Formula, Space group, System, Method, Remark, Result
amorphous HfO2 with 6.7 OH per nm², -, "gain peak (mostly the O-H stretch of hydrogen-bonded OH bonded to two Hf; the lower in wavenumber of 2 such) in the infrared difference spectrum (after less before, reacting groups only, field normal to the surface, 20 cm-1 line width) of the step O-H* + MoO2Cl2 → O-MoO2Cl* + HCl, 1.2 nm² cell", r2SCAN+rVV10, "such values missed their lab check in r2SCAN+rVV10; one small patch, and a learned potential made the glass; the product may have lower forms", harmonic wavenumber 3585 cm-1
ordered Ga₀.₅Al₀.₅Sb, "P4̄m2, No. 115", "As incorporated on the Ga sublattice, atomically ordered alloy, growth limit most favourable to defect formation, arsenic and gallium chemical potentials of -0.74 and -0.41 eV, respectively, measured from the elements", r2SCAN+rVV10 with HSE06 band edges, not checked against measurements, formation energy with Fermi level at valence band top (charge +2) 1.36 eV; formation energy with Fermi level at valence band top (charge +1) 1.49 eV; formation energy with Fermi level at valence band top (charge 0) 2.00 eV; formation energy with Fermi level at valence band top (charge -1) 3.50 eV; formation energy with Fermi level at valence band top (charge -2) 5.10 eV; formation energy with Fermi level in mid gap 2.00 eV
"indium gallium oxide (amorphous, 1 In per 2 Ga)", -, "O atom (bonded to 2 In and 1 Ga; 3.05 Å from the defect) at an O vacancy (charge +2; the missing O was bonded to 2 In and 1 Ga; nearest metals Ga at 2.0 Å, In at 2.1 Å, In at 2.5 Å, In at 3.0 Å and In at 3.2 Å)", LAK on r2SCAN geometries, such values missed their lab check; a learned potential made the glass, quadrupole coupling C_Q of ¹⁷O 5.68 MHz
"indium zinc oxide (amorphous, 1 In per 1 Zn)", -, "In atom (bonded to 6 O; 3.49 Å from the defect) at an O vacancy holding one H (charge +1; as H on metal; the missing O was bonded to 1 In and 3 Zn; nearest metals In at 1.8 Å, Zn at 2.1 Å, Zn at 2.3 Å, Zn at 3.1 Å and Zn at 3.3 Å)", r2SCAN, "not checked against measurements; a learned potential made the glass; includes a lasting rearrangement of the glass; without the cell's charged background, about 0.2 eV higher per unit of positive charge; with the core hole its sign may differ", initial-state In 1s binding-energy shift (relative to its element's mean in the defect-free film) -0.33 eV; initial-state In 1s binding-energy shift (relative to the same atom without the defect) 0.04 eV
InGaZnO4 (R3m) with Sb on 11.1% of the Ga sites (1.4×10²¹ cm⁻³), -, "crystal with Ga and Zn in separate layers, periodic array of neutral dopants, at the undoped r2SCAN lattice, site symmetry m, no spin-orbit coupling", LAK on r2SCAN geometries, "not checked against measurements; another form is close in energy, and other methods may prefer it", calculated mean energy of the impurity band in the gap (above the valence band edge) 1.74 eV; calculated bottom of the impurity band in the gap (above the valence band edge) 1.22 eV; calculated top of the impurity band in the gap (above the valence band edge) 1.87 eV; filling of the impurity band in the gap 100 %; share on Sb of the impurity band in the gap 31 %; share on Sb's neighbors of the impurity band in the gap 46 %
interstitial Ag in amorphous Zr₄₁Si₁₁N₄₈, -, "relaxed from the largest voids, site-averaged", PBEsol on r2SCAN geometries, not checked against measurements; a learned potential made the glass, solution energy (against bulk Ag) 0.87 eV
adsorbate-free hexagonal La₂O₃(0001), -, "band of the La-O stretch of O bonded to Hf and two La (mixed with the Hf-Cl stretch of Cl bonded to Hf; one mode per cell) at the reacting site after the step HfCl4 → HfCl3* + Cl*, simulation cell of 1.2 nm²", rev-vdW-DF2, "such values missed their lab check in r2SCAN+rVV10; other bonds also changed, which the equation doesn't show; the product may have lower forms; less sure, as it couples to atoms that were held", harmonic wavenumber 325 cm-1
B in place of one Al atom 5.7 Å below the Al-terminated NiAl(100) surface, -, -, r2SCAN+rVV10 on rescaled rev-vdW-DF2 geometries, the same calculation in rev-vdW-DF2 missed its lab check on pure metals; the clean slab may be magnetic, "substitution energy (B taken from gaseous BH3 minus 3/2 H2, Al returned to solid Al) 1.28 eV"
"breaking of the silicon–germanium bond of SiH₂(GeH₃)-GeH₃, a cluster mimicking SiGe, by the F⁻ anion with the NH₄⁺ cation in water", -, "associative reaction path, 1 M etchant as a preformed complex, 3 added explicit waters", ωB97M-V/C-PCM//B3LYP-D4, "this method missed its lab check; no saddle was found, so a constrained structure stands in for it", "Gibbs energy of the third transition state relative to the separated reactants (Si-O forms, 25 °C) 73.3 kJ/mol"
isolated W adatom on Pd(100), -, -, transition-state theory on PBEsol, "the same calculation in r2SCAN+rVV10 missed its lab check on barriers; the adatom is metastable, as it's lower once it enters or rearranges the surface; the prefactor is assumed, and may be tenfold off; only a scale, as the barrier is under 3 kT", rate per path of exchange with a surface atom (25 °C) 3.1e+11 s⁻¹; rate per path of exchange with a surface atom (100 °C) 5.2e+11 s⁻¹; rate per path of exchange with a surface atom (250 °C) 9.2e+11 s⁻¹; rate per path of exchange with a surface atom (400 °C) 1.3e+12 s⁻¹
"near-interface Hf-O bond (regular, non-defective) in the HfO₂/GaAs(110) stack", -, "1.8 Å into the amorphous HfO2 from interface 1, the upper (110) face of GaAs against HfO2, total charge 0, reaction: Hf-O + H2 → Hf-H + H-O", HSE06, one path at one site in one model; not checked against measurements, energy of the transition state relative to the neutral site alone and H2 in the gas 1.64 eV
surface obtained by adding 1.1 F atoms per nm² to bare Al(110), -, "recoil ejection of AlF from the surface, COM kick to AlF along the outward normal, E_recoil = 2.492 eV, 7 Al-Al bonds to slab, group's Al at depth 1.68 Å from topmost atom, A_cell = 0.90 nm², T = 0 K, one run", r2SCAN molecular dynamics, -, largest displacement in the slab (as the AlF comes clear) 0.19 Å
"layered hexagonal AlN alloyed with Y (8.33% of the cation sublattice), flat layers imposed", -, "-1% biaxial strain relative to the wurtzite phase's (0001) plane, one Al₄₄Y₄N₄₈ SQS cell", LDA, not checked against measurements, lattice constant a 3.118 Å; lattice constant c 4.511 Å
wurtzite AlN, P63mc, "Sc on Al's site next to Si on Al's site, in its lowest form at each charge", DD-r2SCAN, not checked against measurements, "lowest principal value of the elastic dipole (positive if it expands the crystal) (charge +1, Fermi level at the valence band top) 1.9 eV; middle principal value of the elastic dipole (positive if it expands the crystal) (charge +1, Fermi level at the valence band top) 4.5 eV; highest principal value of the elastic dipole (positive if it expands the crystal) (charge +1, Fermi level at the valence band top) 7.5 eV"
Ru(EtCp)2 adsorbed on Al-terminated RuAl(100) precovered with 13.6 H per nm², -, 1.61 nm² cell, rev-vdW-DF2, this method missed its lab check on clean surfaces, adsorption energy (negative if bound) -1.61 eV
interstitial Mn in amorphous Si₃N₄, -, "q = +1 e, Fermi level in mid-gap, arithmetic mean over the global-minimum sites of the cells", r2SCAN, not checked against measurements; a learned potential made the glass; the guest binds to a flaw of the glass in some cells, solution energy (against bulk Mn) 0.38 eV; solution energy (against a free Mn atom) -2.85 eV